ωB97M-V//r2SCAN+rVV10 run on amorphous AlOF, reaction Al(acac)2* + F* + Hacac(g) → Al(acac)3* + HF(g) at a top Al atom (originally bonded to 4 F and 2 O), in a rebuilt form of the surface, 1.39 nm² cell (remark: not checked against measurements; a state may be metastable; crowded by its periodic images; one site of one small amorphous model) finished: reaction energy of the ligand uptake step = 1.57 eV
r2SCAN+rVV10//rev-vdW-DF2 run on reaction Al(CH3CH(CH2)CH3)2(acac)* → Al(CH3CH(CH2)CH3)2* + acac* on Al-terminated θ-CuAl2(001), acac: acetylacetonate (remark: this method puts whole depositions too far uphill; the surface itself rearranges) finished: reaction energy with each species adsorbed separately = 0.36 eV